Q: What does HSE give for KY<sub>2</sub>AgO<sub>5</sub> [P4/mbm, #127]?
A: The theoretical minimum direct energy gap is 2.06 eV.

Q: What does r²SCAN give for AgSc(CO<sub>3</sub>)<sub>2</sub> [P6<sub>3</sub>/m, #176]?
A: The theoretical minimum direct energy gap is 3.67 eV.

Q: What does HSE give for Pb<sub>2</sub>MgTeO<sub>6</sub> [R3, #146]?
A: The theoretical minimum direct energy gap is 4.38 eV.

Task: estimate the HSE result for NaAlSi2N4 [Pc].
Answer: theoretical minimum direct energy gap 5.03 eV

Task: estimate the HSE result for LaTiClF<sub>6</sub> [P2<sub>1</sub>/m, #11].
Answer: theoretical minimum direct energy gap 4.51 eV and theoretical band gap including spin-orbit coupling 4.49 eV

Task: estimate the HSE result for PbSn<sub>3</sub>Te<sub>4</sub> [Pm-3m, #221].
Answer: theoretical minimum direct energy gap 0.21 eV

Task: estimate the HSE result for Cd<sub>2</sub>BeSe<sub>3</sub> [Cmc2<sub>1</sub>, #36].
Answer: theoretical minimum direct energy gap 2.38 eV

Measurements on SnSO4 (Pnma) find a density of 4.15 g/cm³ (experimental, not X-ray).
Q: What does HSEsol give for stannous sulfate [Pnma, #62]?
A: The theoretical minimum direct energy gap is 5.46 eV, the theoretical band gap including spin-orbit coupling is 5.43 eV and the theoretical density is 3.95 g cm⁻³.